Computed values

otherwise bare Ge(001)-(2×1) strained −1.5% in plane, reaction PH2* → PH* + H* (decomposition of an adsorbed fragment; the group's H moves to a surface Ge atom that is two bonds from its site, and its P atom bonds to a surface Ge atom that is two bonds from its site) at the two atoms of one dimer (Ge-PH2 and Ge-H), lateral cell area of 2.48 nm² by r2SCAN+rVV10 (remark: its electronic state is in doubt) → H-Ge distance at the transition state (a bond that the reaction forms) 1.63 Å, P-Ge distance at the transition state (a bond that the reaction forms) 5.14 Å, P-H distance at the transition state (a bond that the reaction breaks) 2.22 Å, lower bound on the transition state's imaginary frequency 573 cm-1